Calculated properties

According to PET-OMat-S (machine-learned potential), InGaO₃ in R32, No. 155 (+1% biaxial strain parallel to (0001), zero out-of-plane strain) has a strain energy per atom of 3.098 meV atom⁻¹ and an average in-plane normal stress (+ tensile, − compressive) of 4.120 GPa.

At the PET-OMat-S (machine-learned potential) level, CeCu₂SiGe in I4mm, No. 107 (biaxial ε_∥ = -1.6%, (100) plane) shows a strain energy per atom of 5.888 meV atom⁻¹ and an average in-plane normal stress (+ tensile, − compressive) of -3.572 GPa.

At the DFT-PBE level, Pt₄PbBi₂Sb in Pmm2, No. 25 (+3% biaxial strain parallel to (001), zero out-of-plane strain) (remark: doubtful) shows a strain energy per atom of 28.16 meV atom⁻¹.

At the DFT-PBEsol level, ordered Cd₀.₂₅Zn₀.₇₅O in P3m1, No. 156 (+1.5% biaxial strain parallel to (0001), zero out-of-plane strain) shows a strain energy per atom of 3.858 meV atom⁻¹ and an average in-plane normal stress (+ tensile, − compressive) of 3.982 GPa.

At the Tersoff (force field) level, lonsdaleite Ge (uniaxial [112̄0] strain of +1%) shows a strain energy per atom of 1.007 meV atom⁻¹ and a σ_uniaxial (tensile > 0) of 1.428 GPa.

According to PBE+D3(BJ), PtS₂ in P3̄m1, No. 164 (uniaxial [11̄00] strain of +3%) has a strain energy per atom of 8.447 meV atom⁻¹ and a σ_uniaxial (tensile > 0) of 5.340 GPa.

At the DFT (LDA) level, InAlGa2N3P in Pm (-3% biaxial strain in the (001) plane, other dimensions held) shows a strain energy per atom of 28.81 meV atom⁻¹ and an average in-plane normal stress (+ tensile, − compressive) of -11.78 GPa.

According to PET-OMAD-S (machine-learned potential), CsTlCl₃ in Fm3̄m, No. 225 (uniaxial [110] strain of +1%) has a strain energy per atom of 0.104 meV atom⁻¹ and a σ_uniaxial (tensile > 0) of 0.091 GPa.

At the rigid-ion Morse (force field) level, Ba₂ZrSnO₆ in P4/mmm, No. 123 (uniaxial [001] strain of -1.5%) shows a strain energy per atom of 2.959 meV atom⁻¹ and a σ_uniaxial (tensile > 0) of -4.483 GPa.

At the MACE-MPA-0 (machine-learned potential) level, Mg2CdZn3O6 in P3m1 (+2% biaxial strain in the (11-20) plane) shows a strain energy per atom of 7.107 meV atom⁻¹ and an average in-plane normal stress (+ tensile, − compressive) of 5.270 GPa.

According to PET-OMat-S (machine-learned potential), WMoO6 in Pmma (+1% biaxial strain in the (100) plane) has a strain energy per atom of 3.476 meV atom⁻¹ and an average in-plane normal stress (+ tensile, − compressive) of 3.740 GPa.

At the MACE-MPA-0 (machine-learned potential) level, TiNiSi-type MnCoSi ([010]–[100] shear strain: +4.5%) shows a strain energy per atom of 10.13 meV atom⁻¹ and a shearing stress (τ) of 5.996 GPa.